DFT results

We ran rev-vdW-DF2 on the elementary step CH3C(CH)O* + O* → CH3C(C)O* + OH* on Ni(111) (remark: this method missed its lab check) and found that its activation barrier with respect to the separately adsorbed reactants is 1.28 eV. When an O atom (bonded to 3 In; 3.27 Å from the defect) at an O vacancy (charge 0; the missing O was bonded to 3 In and 1 Zn; nearest metals In at 1.7 Å, In at 1.8 Å, In at 2.7 Å, Zn at 2.7 Å and In at 3.6 Å) in amorphous In-Ga-Zn oxide (In:Ga:Zn = 5:1:3) is calculated with r2SCAN (remark: not checked against measurements; a learned potential made the glass; with the core hole its sign may differ), the ΔEB(O 1s, initial state) with respect to the pristine-film O average is -0.54 eV and the initial-state O 1s core-level shift (CLS) from the same atom's binding energy in the pristine structure is -0.18 eV. We ran optB88-vdW//r²SCAN+rVV10 on the reaction Ru(tmm)(CO)3 → Ru(tmm)(CO)2* + CO (Ru(tmm)(CO)3 = tricarbonyl(trimethylenemethane)ruthenium) on dehydrated surface of amorphous SiO2 bearing strained, exposed Si centers and 1.4 free OH groups per square nanometer (supercell area of 1.45 nm²) (remark: r2SCAN+rVV10 missed its lab check on barriers; a lower path may exist; one patch of a glass that a learned potential made; the slab has a lower form) and found that its barrier height measured from the adsorbed state is 1.87 eV and its ETS relative to the separated reactants is 0.98 eV. When the Cu monomer on Ru(0001) with a quarter of the first-layer atoms replaced by Ir is calculated with transition-state theory on RPBE with r²SCAN+rVV10's prefactor (remark: not checked against measurements; the added element's arrangement is assumed; only a scale, as the barrier is under 3 kT), the Γ_hop per path in the easiest direction at 400 °C is 1.9e+11 s⁻¹. We ran optB88-vdW//rev-vdW-DF2 on CH3CCH2 adsorbed on Ni/Si-terminated NiSi(111) (remark: the same calculation in rev-vdW-DF2 missed its lab check) and found that its formation energy (reference species: CH4(g), H2(g)) is 1.35 eV. When the etch step Cl2(g) → Cl (on a further Si) + Cl (on a further Si), with the surface's Si-Si and Si-Si parted (the first reaction of Cl2 near the Ge-Si back bond of (*Si)GeCl3) on Si(111), with one H on each top Si atom (1.15 nm² cell) is calculated with r²SCAN+rVV10, the Cl-Cl distance at the transition state, a bond that the reaction breaks is 2.45 Å and the lower bound on the magnitude of the transition-state imaginary frequency is 297 cm^-1. We ran r²SCAN+rVV10 on rescaled rev-vdW-DF2 geometries on I_Si in CsCl-type RuSi(110) (Ru/Si termination, site depth 2.1 Å) (remark: the same calculation in rev-vdW-DF2 missed its lab check on pure metals) and found that its formation energy of substitutional I on the Si site relative to HI(g) − 1/2 H2(g) and Si(s) is 5.65 eV and its energy change on moving the impurity to this site from an equivalent site 4.2 Å below the surface is -0.15 eV. When the reaction (CH3)3CNH* → (CH3)3CN* + H* on Mo(321) is calculated with harmonic transition-state theory on RPBE//rev-vdW-DF2, the log10 k_fwd (s⁻¹) at 200 °C is 1.1, the log10 k_fwd (s⁻¹) at 300 °C is 3.2, the log10 k_fwd (s⁻¹) at 400 °C is 4.6 and the log10 of the reverse reaction rate per site in s⁻¹ at unit coverages and 300 °C is -0.9.